Computed values

D022-TiGa₃, J ∥ [010] on (101), single crystal, Fuchs-Sondheimer-type diffuse surfaces with p = 0 / r2SCAN + a Boltzmann size-effect model (remark: not checked against measurements; its bulk resistivity comes from a calculation that missed its lab check) / 295 K resistivity of a square nanowire, 5 nm × 5 nm cross-section 45.3 uOhm cm / 295 K resistivity of a square nanowire, 10 nm × 10 nm cross-section 28.0 uOhm cm / 295 K resistivity of a square nanowire, 20 nm × 20 nm cross-section 19.3 uOhm cm
TiPt₈ (I4/mmm, tetragonal), J ∥ [11-1] on (101), single crystal, Fuchs-Sondheimer-type diffuse surfaces with p = 0 / r2SCAN + a Boltzmann size-effect model (remark: not checked against measurements; its bulk resistivity comes from a calculation that missed its lab check) / 295 K resistivity of a square nanowire, 5 nm × 5 nm cross-section 30.3 uOhm cm / 295 K resistivity of a square nanowire, 10 nm × 10 nm cross-section 21.5 uOhm cm / 295 K resistivity of a square nanowire, 20 nm × 20 nm cross-section 16.9 uOhm cm
Al8Mo3 (C2/m), (011) top surface, current in that plane and perpendicular to [100], single crystal with fully diffuse surfaces / r2SCAN + a Boltzmann size-effect model (remark: not checked against measurements; its bulk resistivity comes from a calculation that missed its lab check; it has a gap in HSE06, so may be no metal) / 295 K resistivity of a square nanowire, 5 nm × 5 nm cross-section 1150 uOhm cm / 295 K resistivity of a square nanowire, 10 nm × 10 nm cross-section 700 uOhm cm / 295 K resistivity of a square nanowire, 20 nm × 20 nm cross-section 461 uOhm cm